Computed values

When Li3BaFeN3 (R-3) is calculated with r²SCAN, the formation energy is -0.58 eV/atom.

When double perovskite Sr$_{2}$MnUO$_{6}$ is calculated with r²SCAN+U, the energy above hull is 14 meV/atom and the density is 6.57 g/cm³. Measurements on it find a density of 6.6 g/cm³ (distorted perovskite, from lattice constant, X-ray).